Relaxed structures from a DFT study of Ni2Si (Pnma); Co2Si-type structure, axes b < a < c, in shear on (010) along [001]

They can include metastable forms, forms that only their symmetry keeps from distorting, and reference structures, such as a clean host or a free molecule. Many lattices were held, and may come from another functional.

The crystal (Ni2Si), relaxed in r2SCAN with its shear strain held at 1.4% and its other strains free:
{"group": "P2_1/c", "cell": {"a": 3.697, "b": 4.934, "c": 7.873, "beta": 117.2}, "sites": [["Ni", "4e", 0.1914, 0.6703, 0.9402], ["Ni", "4e", 0.4537, 0.0427, 0.2053], ["Si", "4e", 0.1359, 0.2101, 0.8854]]}

The crystal (Ni2Si), relaxed in r2SCAN with its shear strain held at 3.5% and its other strains free:
{"group": "P2_1/c", "cell": {"a": 3.703, "b": 4.931, "c": 7.807, "beta": 116.29}, "sites": [["Ni", "4e", 0.1936, 0.6702, 0.9406], ["Ni", "4e", 0.4503, 0.0433, 0.2048], ["Si", "4e", 0.1362, 0.2098, 0.885]]}

The crystal (Ni2Si), relaxed in r2SCAN with its shear strain held at 7% and its other strains free:
{"group": "P2_1/c", "cell": {"a": 3.724, "b": 4.916, "c": 7.705, "beta": 114.84}, "sites": [["Ni", "4e", 0.1976, 0.6701, 0.942], ["Ni", "4e", 0.4438, 0.0447, 0.2033], ["Si", "4e", 0.1364, 0.2089, 0.8837]]}

The crystal (Ni2Si), relaxed in r2SCAN with its shear strain held at 10.5% and its other strains free:
{"group": "P2_1/c", "cell": {"a": 3.759, "b": 4.891, "c": 7.617, "beta": 113.47}, "sites": [["Ni", "4e", 0.2044, 0.6691, 0.9453], ["Ni", "4e", 0.4334, 0.0486, 0.1994], ["Si", "4e", 0.1345, 0.2074, 0.8804]]}

The crystal (Ni2Si), relaxed in r2SCAN with its shear strain held at 14% and its other strains free:
{"group": "P2_1/c", "cell": {"a": 3.809, "b": 4.829, "c": 7.556, "beta": 112.15}, "sites": [["Ni", "4e", 0.2113, 0.6687, 0.9489], ["Ni", "4e", 0.4213, 0.0556, 0.1964], ["Si", "4e", 0.1328, 0.2017, 0.8771]]}

The crystal (Ni2Si), relaxed in r2SCAN with its shear strain held at 21% and its other strains free:
{"group": "P2_1/c", "cell": {"a": 3.935, "b": 4.68, "c": 7.457, "beta": 109.78}, "sites": [["Ni", "4e", 0.2229, 0.6635, 0.957], ["Ni", "4e", 0.3987, 0.0751, 0.1885], ["Si", "4e", 0.1267, 0.1846, 0.869]]}

The crystal (Ni2Si), relaxed in r2SCAN with its shear strain held at 24.5% and its other strains free:
{"group": "P2_1/c", "cell": {"a": 4.007, "b": 4.603, "c": 7.401, "beta": 108.77}, "sites": [["Ni", "4e", 0.2251, 0.6583, 0.9611], ["Ni", "4e", 0.3916, 0.0861, 0.1835], ["Si", "4e", 0.1222, 0.1736, 0.8637]]}

The crystal (Ni2Si), relaxed in r2SCAN with its shear strain held at 17.5% and its other strains free:
{"group": "P2_1/c", "cell": {"a": 3.868, "b": 4.761, "c": 7.503, "beta": 110.93}, "sites": [["Ni", "4e", 0.2179, 0.6668, 0.9533], ["Ni", "4e", 0.4091, 0.0642, 0.1921], ["Si", "4e", 0.1299, 0.1948, 0.8729]]}

The crystal (Ni2Si), relaxed in PBEsol with its shear strain held at 1.4% and its other strains free:
{"group": "P2_1/c", "cell": {"a": 3.703, "b": 4.919, "c": 7.882, "beta": 117.22}, "sites": [["Ni", "4e", 0.0446, 0.5423, 0.2927], ["Ni", "4e", 0.309, 0.1715, 0.5602], ["Si", "4e", 0.3628, 0.7082, 0.6134]]}

The crystal (Ni2Si), relaxed in PBEsol with its shear strain held at 3.5% and its other strains free:
{"group": "P2_1/c", "cell": {"a": 3.71, "b": 4.916, "c": 7.816, "beta": 116.32}, "sites": [["Ni", "4e", 0.0481, 0.5428, 0.2933], ["Ni", "4e", 0.3069, 0.1714, 0.5597], ["Si", "4e", 0.3623, 0.7081, 0.6138]]}

The crystal (Ni2Si), relaxed in PBEsol with its shear strain held at 7% and its other strains free:
{"group": "P2_1/c", "cell": {"a": 3.732, "b": 4.9, "c": 7.716, "beta": 114.87}, "sites": [["Ni", "4e", 0.0561, 0.5451, 0.7954], ["Ni", "4e", 0.3018, 0.1711, 0.0578], ["Si", "4e", 0.3626, 0.707, 0.1157]]}

The crystal (Ni2Si), relaxed in PBEsol with its shear strain held at 10.5% and its other strains free:
{"group": "P2_1/c", "cell": {"a": 3.768, "b": 4.868, "c": 7.631, "beta": 113.49}, "sites": [["Ni", "4e", 0.0665, 0.5493, 0.2984], ["Ni", "4e", 0.2953, 0.1706, 0.5548], ["Si", "4e", 0.3639, 0.7047, 0.6185]]}

The crystal (Ni2Si), relaxed in PBEsol with its shear strain held at 14% and its other strains free:
{"group": "P2_1/c", "cell": {"a": 3.817, "b": 4.811, "c": 7.567, "beta": 112.17}, "sites": [["Ni", "4e", 0.0792, 0.5567, 0.8023], ["Ni", "4e", 0.2874, 0.1697, 0.0504], ["Si", "4e", 0.3664, 0.6996, 0.1225]]}

The crystal (Ni2Si), relaxed in PBEsol with its shear strain held at 17.5% and its other strains free:
{"group": "P2_1/c", "cell": {"a": 3.875, "b": 4.746, "c": 7.512, "beta": 110.95}, "sites": [["Ni", "4e", 0.0907, 0.5651, 0.3059], ["Ni", "4e", 0.2812, 0.1678, 0.5465], ["Si", "4e", 0.3689, 0.6924, 0.6262]]}

The crystal (Ni2Si), relaxed in PBEsol with its shear strain held at 21% and its other strains free:
{"group": "P2_1/c", "cell": {"a": 3.939, "b": 4.677, "c": 7.455, "beta": 109.81}, "sites": [["Ni", "4e", 0.0999, 0.5748, 0.8099], ["Ni", "4e", 0.2769, 0.1642, 0.0427], ["Si", "4e", 0.3721, 0.6833, 0.1302]]}

The crystal (Ni2Si), relaxed in PBEsol with its shear strain held at 24.5% and its other strains free:
{"group": "P2_1/c", "cell": {"a": 4.012, "b": 4.597, "c": 7.403, "beta": 108.8}, "sites": [["Ni", "4e", 0.1079, 0.587, 0.3152], ["Ni", "4e", 0.2739, 0.1581, 0.5384], ["Si", "4e", 0.3769, 0.6716, 0.6357]]}

The crystal (Ni2Si), relaxed in PBEsol with its shear strain held at 22.75% and its other strains free:
{"group": "P2_1/c", "cell": {"a": 3.974, "b": 4.637, "c": 7.43, "beta": 109.28}, "sites": [["Ni", "4e", 0.1043, 0.5806, 0.8124], ["Ni", "4e", 0.275, 0.1616, 0.0406], ["Si", "4e", 0.3744, 0.678, 0.1328]]}

The crystal (Ni2Si), relaxed in PBEsol with its shear strain held at 19.81% and its other strains free:
{"group": "P2_1/c", "cell": {"a": 3.916, "b": 4.701, "c": 7.474, "beta": 110.19}, "sites": [["Ni", "4e", 0.0971, 0.5711, 0.3085], ["Ni", "4e", 0.2781, 0.1657, 0.5441], ["Si", "4e", 0.3708, 0.6868, 0.6287]]}

The crystal (Ni2Si), relaxed in RPBE with its shear strain held at 1.4% and its other strains free:
{"group": "P2_1/c", "cell": {"a": 3.757, "b": 5.073, "c": 8.003, "beta": 117.2}, "sites": [["Ni", "4e", 0.1907, 0.6688, 0.9397], ["Ni", "4e", 0.4511, 0.0402, 0.2027], ["Si", "4e", 0.1357, 0.2144, 0.885]]}

The crystal (Ni2Si), relaxed in RPBE with its shear strain held at 3.5% and its other strains free:
{"group": "P2_1/c", "cell": {"a": 3.763, "b": 5.07, "c": 7.935, "beta": 116.29}, "sites": [["Ni", "4e", 0.1927, 0.6687, 0.9401], ["Ni", "4e", 0.4477, 0.0407, 0.2021], ["Si", "4e", 0.1363, 0.2142, 0.8846]]}

The crystal (Ni2Si), relaxed in RPBE with its shear strain held at 7% and its other strains free:
{"group": "P2_1/c", "cell": {"a": 3.784, "b": 5.058, "c": 7.83, "beta": 114.84}, "sites": [["Ni", "4e", 0.1969, 0.6683, 0.9417], ["Ni", "4e", 0.4405, 0.0424, 0.2], ["Si", "4e", 0.1366, 0.2136, 0.8831]]}

The crystal (Ni2Si), relaxed in RPBE with its shear strain held at 10.5% and its other strains free:
{"group": "P2_1/c", "cell": {"a": 3.819, "b": 5.029, "c": 7.74, "beta": 113.47}, "sites": [["Ni", "4e", 0.2024, 0.6679, 0.9442], ["Ni", "4e", 0.4316, 0.0457, 0.1974], ["Si", "4e", 0.1359, 0.2115, 0.8806]]}

The crystal (Ni2Si), relaxed in RPBE with its shear strain held at 14% and its other strains free:
{"group": "P2_1/c", "cell": {"a": 3.868, "b": 4.973, "c": 7.673, "beta": 112.15}, "sites": [["Ni", "4e", 0.2088, 0.6677, 0.9476], ["Ni", "4e", 0.4205, 0.0513, 0.1945], ["Si", "4e", 0.1346, 0.2067, 0.8776]]}

The crystal (Ni2Si), relaxed in RPBE with its shear strain held at 21% and its other strains free:
{"group": "P2_1/c", "cell": {"a": 4.0, "b": 4.799, "c": 7.586, "beta": 109.76}, "sites": [["Ni", "4e", 0.2204, 0.6643, 0.9558], ["Ni", "4e", 0.3979, 0.0709, 0.1882], ["Si", "4e", 0.1292, 0.1881, 0.8698]]}

The crystal (Ni2Si), relaxed in RPBE with its shear strain held at 24.5% and its other strains free:
{"group": "P2_1/c", "cell": {"a": 4.075, "b": 4.716, "c": 7.539, "beta": 108.72}, "sites": [["Ni", "4e", 0.2233, 0.6596, 0.9598], ["Ni", "4e", 0.39, 0.0822, 0.1839], ["Si", "4e", 0.125, 0.1765, 0.8649]]}

The crystal (Ni2Si), relaxed in RPBE with its shear strain held at 17.5% and its other strains free:
{"group": "P2_1/c", "cell": {"a": 3.93, "b": 4.89, "c": 7.627, "beta": 110.91}, "sites": [["Ni", "4e", 0.2155, 0.6667, 0.9518], ["Ni", "4e", 0.4085, 0.0602, 0.1914], ["Si", "4e", 0.1322, 0.1986, 0.8738]]}
